Simulation summary

Within r²SCAN, CsZnBiF₆ [P312, no. 149] is found to have an average electron effective mass of 1.05 m_e.
AuCrO₂ [Cmcm, no. 63] was studied in SOGGA, where its average electron effective mass equals 0.96 m_e.
In₃B₂P₃As₂ [Imm2, no. 44] was studied in r2SCAN+rVV10 (remark: doubtful: the gap is so narrow that the bands may be inverted), where its average electron effective mass equals 0.12 m_e.
Within r²SCAN, Na₃TaS₂Se₂ [Fmm2, no. 42] is found to have an average electron effective mass of 1.54 m_e.
scheelite LuNbO₄ [I4₁/a, no. 88] was studied in PBEsol (remark: doubtful), where its average electron effective mass equals 2.12 m_e.
Within HISS, HgGa₄As₄S [R3m, no. 160] is found to have an average electron effective mass of 0.08 m_e.
Within r²SCAN, Mg₆SnS₈ [Fm3̄m, no. 225] is found to have an average electron effective mass of 0.34 m_e.
Within PBEsol, Al4GeO8 [C2/m] is found to have an average electron effective mass of 0.41 m_e.
Within LDA, In2AlPSb2 [I-4m2] (remark: doubtful: the gap is so narrow that the bands may be inverted) is found to have an average electron effective mass of 0.03 m_e.
Pb₇Se₆Te [R3m, no. 160] was studied in r²SCAN, where its average electron effective mass equals 0.44 m_e.
Within vdW-DF2, SrSn4Se2S3 [Imm2] is found to have an average electron effective mass of 0.24 m_e.
Cu₂GaBTe₃Se [P1, no. 1] was studied in PBEsol, where its average electron effective mass equals 0.20 m_e.